Computed values

Within HISS, the (0001) surface of Ca4Ag2Ga (space group R-3m) (8.3 Å film) is found to have a D(E) averaged from about 0.2 eV below to about 0.2 eV above EF of 0.583 states/eV per atom. The (110) facet of Y₅Ir₄Ni (space group P4/mmm) (9.4 Å thick film) was studied in r2SCAN+rVV10, where its D(E) averaged from about 0.2 eV below to about 0.2 eV above EF equals 0.560 states/eV per atom. Within HSE06, the (11-20) facet of LaPd₂Ga (space group R-3m) (8.8 Å thick film) is found to have a D(E) averaged from about 0.2 eV below to about 0.2 eV above EF of 0.563 states/eV per atom. Within LDA, the (110) facet of IrCo₄Al₅ (space group P4/mmm) (8.1 Å thick film) (remark: doubtful) is found to have a D(E) averaged from about 0.2 eV below to about 0.2 eV above EF of 0.696 states/eV per atom. Within GAM, the (11-20) surface of CoPt3Ni3 (space group R3m) (4.0 Å film) is found to have a D(E) averaged from about 0.2 eV below to about 0.2 eV above EF of 1.613 states/eV per atom, a DOS spin polarization near EF of -76.46 % and a highest spin moment of any atom of 2.108 μ_B. A free-standing 2D crystal of ordered PtSe₁.₅Te₀.₅ (space group P2/m) (2-layer) was studied in BEEF-vdW, where its D(E) averaged from about 0.2 eV below to about 0.2 eV above EF equals 0.229 states/eV per atom. Within PBEsol, the (100) facet of FePd₃Cu (space group Cmcm) (7.8 Å thick film) (remark: doubtful) is found to have a D(E) averaged from about 0.2 eV below to about 0.2 eV above EF of 0.713 states/eV per atom and a DOS spin polarization near EF of -52.39 %. The (101) facet of Mg₅Pd (space group P4/mmm) (12.4 Å thick film) was studied in r2SCAN, where its D(E) averaged from about 0.2 eV below to about 0.2 eV above EF equals 0.364 states/eV per atom.